First-principles data

- Ba16RhZr3Ti12O48 (R3m): r²SCAN (remark: the magnetic order is undecided) magnetization M 0.0 μB per atom